Simulation summary

| crystal | space group | case | functional | result |
|---|---|---|---|---|
| ZnIn3AsTe4 | P1 | - | PBEsol+D3 | reciprocal of the direction-averaged inverse hole effective mass 0.144 mₑ |
| NaLiAl$_{2}$O$_{4}$ (sodium lithium aluminum oxide) | R$\bar{3}$m | 1 + 1 superlattice | PBEsol | reciprocal of the direction-averaged inverse hole effective mass 2.071 mₑ; isotropic shear modulus μ (Hill approximation) 103.3 GPa; aggregate Young's modulus Y (VRH) 250.5 GPa; elastic stiffness constant C$_{11}$ 366.0 GPa; elastic stiffness constant C$_{12}$ 92.91 GPa; elastic stiffness constant C$_{13}$ 38.36 GPa |